{"formula": "C substituting for Si at the Σ3 (111)[1-10] symmetric tilt grain boundary in fluorite NiSi2", "case": "substituting on the most compressed Si site, one solute atom per 0.88 nm²", "xc": "r2SCAN", "remark": "not checked against measurements; the solute relaxes over 1 Å off that site", "segregation energy from its most stable form, off the lattice sites beside an empty Si site, in bulk NiSi2 (negative if bound) [eV]": 0.12}
{"formula": "the Si-terminated fluorite CoSi2(111) / 7 atomic planes of N-terminated rock-salt TaN(111) / Si-terminated fluorite CoSi2(111) junction", "case": "listed from the bottom up, matched at 9:13:9 surface cells, strained by up to 0.4%, each crystal's close-packed rows turned from the last one's by 14° then 14°, the two leads aligned", "xc": "r2SCAN + Landauer transport", "remark": "this method missed its lab check on sharp joins of pure metals; an idealized interface; a form of nearly equal energy has another resistance; sensitive to the Fermi level; a layer is distorted or partly rebuilt; tunneling, so only an order of magnitude", "RA product [fΩ m²]": 205, "mean electron reflection probability [%]": 99.4, "Landauer conductance per unit area [×10¹⁵ S/m²]": 0.004857}
{"formula": "c-Si", "case": "complex formed by a substitutional Zn dopant and Ni at an interstitial site, charge -1, spin 1/2, about Cs symmetry, nucleus: Si with 1 Ni at 2.30 Å and 4 Si at 2.35 to 2.45 Å, 2.3 Å from the atom with the most spin", "xc": "DD-PBE0 on HSE06 geometries", "site spin magnetisation (Voronoi-cell integration) [electrons]": 0.057}
{"formula": "bare Co(0001) slab", "case": "recoil ejection of Co from the surface, kick 50° from the outward normal at a random open azimuth to the Co atom, which has 9 Co-Co bonds to the surface and is outermost, 0.63 nm² cell at 0 K, one trajectory after a recoil of 8.514 eV", "xc": "r2SCAN molecular dynamics", "mag. moment on the Co (atomic spheres, 15.34 fs) [μ_B]": 2.01, "mag. moment on the Co (atomic spheres, 31.28 fs) [μ_B]": 2.13, "mag. moment on the Co (atomic spheres, 43.98 fs) [μ_B]": 2.22, "mag. moment on the Co (atomic spheres, 57.28 fs) [μ_B]": 2.25, "mag. moment on the Co (atomic spheres, 74.25 fs) [μ_B]": 2.31, "mag. moment on the Co (atomic spheres, 93.28 fs) [μ_B]": 2.40}
{"formula": "In2O3 in the amorphous state", "case": "O atom (bonded to 3 In; 2.61 Å from the defect) at interstitial H (charge +1; as a hydroxyl; nearest metals In at 2.6 Å, In at 2.6 Å, In at 2.6 Å, In at 2.7 Å and In at 2.8 Å)", "xc": "r2SCAN", "remark": "not checked against measurements; a learned potential made the glass; without the cell's charged background, about 0.2 eV higher per unit of positive charge; with the core hole its sign may differ", "initial-state contribution to the O 1s binding energy shift from the average over O atoms in the defect-free film [eV]": 0.05, "initial-state O 1s core-level binding energy shift relative to the same atom in the defect-free structure [eV]": 0.18}
{"formula": "clean (0001) surface of ruthenium", "case": "band of the umbrella of CH3 bonded to C (2 modes per cell) at the reacting site after the step AlMe2(OiPr) → AlMe(OiPr)* + Me*, 1.0 nm² cell", "xc": "rev-vdW-DF2", "remark": "not checked against measurements; the product may have lower forms", "IR intensity per cell with the field normal to the surface [km/mol]": 7.4}
{"formula": "cubic Sc2O3", "sg": "Ia-3, no. 206", "case": "Sc monovacancy, on the Sc site with 6 O neighbours at a mean 2.12 Å, net spin 0 μB at charge -1 and 1 μB at charge -2, in a metastable form at charge -2", "xc": "DD-r2SCAN + one-dimensional multiphonon theory with HSE06 coupling", "remark": "one charge is never the lowest (negative U); a lower electronic state was found; the carrier changes its orbital on the way; one vibration describes it poorly; other routes probably dominate; such values missed their lab check badly, and real capture can be far faster", "direct non-radiative multiphonon capture cross-section for holes at 300 K, defect initially in charge state -2 [cm²]": 2e-15}
{"formula": "[Ce(C3H2O4)2(H2O)4]⁻ anion in water", "case": "square antiprismatic, doublet, ligand bound by 4 carboxyl O; ligand, in any protonation state: malonate", "xc": "B3LYP-D4/C-PCM with 12 explicit outer waters", "mean cerium–carboxyl oxygen bond length [Å]": 2.473, "mean Ce–O(water) bond distance [Å]": 2.634, "number of solute–outer water hydrogen bonds with the solute as donor": 6, "hydrogen-bond number N_HB (donor: outer waters, acceptor: solute)": 12}